Calculated properties

Compound & Symmetry & Theory & Effective mass of electrons [m_e] \\
\hline
Na$_{2}$Tl$_{2}$CoF$_{6}$ & C2/m & r²SCAN+U & 0.83 \\
K4Y3ScS8 & R-3m & r²SCAN+rVV10 & 0.78 \\